DFT results

compound; symmetry; case; functional; remark; result
Sn2Si7C; P1; -1.2% isotropic strain within the (001) plane; SevenNet-l3i5 (machine-learned potential); doubtful: it relaxed to a cell whose proportions differ from the given one's by over 8%; "energy relative to the unstrained cell 1.968 meV/atom; mean in-plane stress, positive in tension -1.290 GPa"
Ca2MgZn3O6; R3; (0001) plane strained biaxially by -3%, remaining dimensions unchanged; rigid-ion Morse (force field); -; "energy relative to the unstrained cell 16.66 meV/atom; mean in-plane stress, positive in tension -6.917 GPa"
θ-Al2O3; -; +2% [001] uniaxial strain; PET-OMAD-S (machine-learned potential); -; "energy relative to the unstrained cell 3.041 meV/atom; uniaxial stress, positive in tension 5.352 GPa"
CdZrCSe; P3m1; +1% [0001] uniaxial strain; SevenNet-l3i5 (machine-learned potential); -; "energy relative to the unstrained cell 0.365 meV/atom; uniaxial stress, positive in tension 0.495 GPa"
Si3Ge2Sn; P3m1; +3.6% biaxial strain in the (0001) plane, other dimensions held; PET-OMat-S (machine-learned potential); -; "energy relative to the unstrained cell 27.87 meV/atom; mean in-plane stress, positive in tension 4.734 GPa"
TlCl; Fm-3m; shear strain of +2.25% between the [110] and [001] directions; PET-MAD-S 1.6 (machine-learned potential); -; "energy relative to the unstrained cell 0.118 meV/atom; shear stress 0.047 GPa"
hexagonal HgO; -; +1.5% [1-100] uniaxial strain; MACE-MPA-0+D3(BJ) (machine-learned potential); -; "energy relative to the unstrained cell 0.554 meV/atom; uniaxial stress, positive in tension 0.699 GPa"
InGa2N3; Cm; -3% isotropic strain within the (001) plane; PET-OMat-S (machine-learned potential); -; "energy relative to the unstrained cell 25.28 meV/atom; mean in-plane stress, positive in tension -10.71 GPa"
V2RuFe; P4/mmm; (100) plane strained biaxially by +1.6%, remaining dimensions unchanged; CHGNet 0.3.0 (machine-learned potential); -; "energy relative to the unstrained cell 7.767 meV/atom; mean in-plane stress, positive in tension 5.757 GPa"
GdOBr; P4/nmm; -3% isotropic strain within the (001) plane; SevenNet-l3i5+D3(BJ) (machine-learned potential); -; "energy relative to the unstrained cell 13.52 meV/atom; mean in-plane stress, positive in tension -3.770 GPa"
half-Heusler ScPdSb; -; +0.75% isotropic strain within the (110) plane; SevenNet-l3i5+D3(BJ) (machine-learned potential); -; "energy relative to the unstrained cell 1.025 meV/atom; mean in-plane stress, positive in tension 1.034 GPa"
Y2TaNbO8; C2; (001) plane strained biaxially by +2%, remaining dimensions unchanged; SevenNet-l3i5 (machine-learned potential); -; "energy relative to the unstrained cell 8.458 meV/atom; mean in-plane stress, positive in tension 4.992 GPa"
Zn5S4Se; R3m; +1% uniaxial strain along [1-100]; Stillinger-Weber (force field); -; "energy relative to the unstrained cell 0.467 meV/atom; uniaxial stress, positive in tension 0.756 GPa"
TiTaRu2; P4/mmm; +1% isotropic strain within the (001) plane; PET-MAD-S 1.6 (machine-learned potential); -; "energy relative to the unstrained cell 2.329 meV/atom; mean in-plane stress, positive in tension 2.466 GPa"
Ta2O5; Cmmm; +1% [010] uniaxial strain; PET-OMAD-S (machine-learned potential); -; "energy relative to the unstrained cell 1.062 meV/atom; uniaxial stress, positive in tension 2.468 GPa"
Mg3ZnO4; R-3m; -2.25% isotropic strain within the (10-10) plane; optB88-vdW; -; "energy relative to the unstrained cell 10.78 meV/atom; mean in-plane stress, positive in tension -8.505 GPa"
alpha-LiAlO2; R-3m; +1.6% [1-100] uniaxial strain; CHGNet 0.3.0+D3(BJ) (machine-learned potential); -; "energy relative to the unstrained cell 1.968 meV/atom; uniaxial stress, positive in tension 4.835 GPa"
Zr2Ti2NbN5; C2/m; -3% isotropic strain within the (001) plane; PET-MAD-S 1.6 (machine-learned potential); -; "energy relative to the unstrained cell 27.98 meV/atom; mean in-plane stress, positive in tension -14.56 GPa"
Cd2AsCl; P3m1; -1% isotropic strain within the (0001) plane; DFT-PBE; -; "energy relative to the unstrained cell 1.475 meV/atom; mean in-plane stress, positive in tension -0.781 GPa"
6H-ZnSe; -; ε = +3% along [1-100], all other strain components zero; PET-MAD-S 1.6 (machine-learned potential); -; "energy relative to the unstrained cell 6.169 meV/atom; uniaxial stress, positive in tension 2.880 GPa"
MgZnSiGeO6; R3; -1.5% isotropic strain within the (0001) plane; PET-OMat-S+D3(BJ) (machine-learned potential); -; "energy relative to the unstrained cell 6.627 meV/atom; mean in-plane stress, positive in tension -7.609 GPa"
In3AlAs4; R3m; +1.5% isotropic strain within the (0001) plane; CHGNet 0.3.0+D3(BJ) (machine-learned potential); -; "energy relative to the unstrained cell 0.972 meV/atom; mean in-plane stress, positive in tension 0.383 GPa"
Mg7Ta; Fm-3m; ε = +3% along [001], all other strain components zero; MACE-MPA-0 (machine-learned potential); -; "energy relative to the unstrained cell 3.626 meV/atom; uniaxial stress, positive in tension 1.802 GPa"
In2Au2O3S3; C2; +1% isotropic strain within the (100) plane; DFT-PBEsol; -; "energy relative to the unstrained cell 0.681 meV/atom; mean in-plane stress, positive in tension 0.743 GPa"